Computed values

- NbCu4 (Pmma): r2SCAN theoretical density 9.07 g cm⁻³, energy relative to competing phases 11 meV atom⁻¹, crystal binding energy relative to isolated atoms 4.40 eV atom⁻¹, density of states at the Fermi energy 0.28 per eV per atom
- Mn₂O₅P (#15): r2SCAN+U theoretical density 4.04 g cm⁻³
- TaAgSb₂S₆ (#14): r2SCAN+rVV10 theoretical density 5.29 g cm⁻³, energy relative to competing phases 30 meV atom⁻¹, crystal binding energy relative to isolated atoms 4.09 eV atom⁻¹
- Au₂GeMoO₆ (#81): r2SCAN theoretical density 7.79 g cm⁻³, energy relative to competing phases 122 meV atom⁻¹, crystal binding energy relative to isolated atoms 4.61 eV atom⁻¹, density of states at the Fermi energy 0.14 per eV per atom
- Al₂CaC₂ (#164): r2SCAN theoretical density 3.02 g cm⁻³, energy relative to competing phases -87 meV atom⁻¹, crystal binding energy relative to isolated atoms 5.25 eV atom⁻¹
- CoGeNS₂ (#12): r2SCAN+rVV10 theoretical density 4.09 g cm⁻³, energy relative to competing phases 85 meV atom⁻¹, crystal binding energy relative to isolated atoms 4.33 eV atom⁻¹
- MgHg3O4 (P-1): r2SCAN+rVV10 theoretical density 9.89 g cm⁻³, crystal binding energy relative to isolated atoms 3.00 eV atom⁻¹
- IrCuO₂ (#10): r2SCAN theoretical density 10.50 g cm⁻³, energy relative to competing phases 203 meV atom⁻¹, crystal binding energy relative to isolated atoms 4.71 eV atom⁻¹, density of states at the Fermi energy 0.38 per eV per atom
- VInO₃ (#5): r2SCAN+U theoretical density 6.05 g cm⁻³, energy relative to competing phases 30 meV atom⁻¹
- TaSiO₄ (#51): r2SCAN theoretical density 6.02 g cm⁻³, energy relative to competing phases 185 meV atom⁻¹, crystal binding energy relative to isolated atoms 6.78 eV atom⁻¹, density of states at the Fermi energy 0.08 per eV per atom
- BiAg₅SeS₃ (#36): r2SCAN+rVV10 theoretical density 7.21 g cm⁻³, energy relative to competing phases 20 meV atom⁻¹, crystal binding energy relative to isolated atoms 3.21 eV atom⁻¹
- Pb₅In₂Ni₃ (#139), no spin: r2SCAN+rVV10 theoretical density 10.93 g cm⁻³, crystal binding energy relative to isolated atoms 3.46 eV atom⁻¹, density of states at the Fermi energy 0.623 per eV per atom